First-principles data

## tetragonal Ca₃Pd₂ (P4/mbm, #127)
MACE-MPA-0 (machine-learned potential) results
remark: without LO-TO splitting
highest zone-center phonon: 198 cm⁻¹

## monoclinic C₃Hf₂Nb₂ (C2/m, #12)
PET-OMat-S (machine-learned potential) results
remark: without LO-TO splitting
highest zone-center phonon: 665 cm⁻¹

## In2Sn7 (P-31m)
r2SCAN results
remark: without LO-TO splitting
highest zone-center phonon: 92 cm⁻¹

## hexagonal MoP₄Ta₂W (P6̄m2, #187)
PBEsol results
remark: without LO-TO splitting
highest zone-center phonon: 440 cm⁻¹

## hexagonal C₂SSiTi₄ (P6̄m2, #187)
PET-OMAD-S (machine-learned potential) results
remark: without LO-TO splitting
highest zone-center phonon: 633 cm⁻¹

## Pd4Ag3Ga (I4/mmm)
PBEsol results
remark: without LO-TO splitting
highest zone-center phonon: 219 cm⁻¹

## Ba5RhAu2 (Pbam)
PET-OMAD-S (machine-learned potential) results
remark: without LO-TO splitting
highest zone-center phonon: 112 cm⁻¹

## V2CoNiSi2 (R-3m)
PBEsol results
remark: without LO-TO splitting
highest zone-center phonon: 356 cm⁻¹

## monoclinic S₂Sb₄SeTe₃ (Cm, #8)
rVV10 results
remark: without LO-TO splitting
highest zone-center phonon: 210 cm⁻¹

## monoclinic Pd₇Pt₃ (C2/m, #12)
PBEsol results
remark: without LO-TO splitting
highest zone-center phonon: 224 cm⁻¹

## tetragonal Cu₂LaP₂ (I4/mmm, #139)
PBEsol results
remark: without LO-TO splitting
highest zone-center phonon: 287 cm⁻¹

## tetragonal NbSi₂Ta₂ (P4/mbm, #127)
PET-OMAD-S (machine-learned potential) results
remark: without LO-TO splitting
highest zone-center phonon: 465 cm⁻¹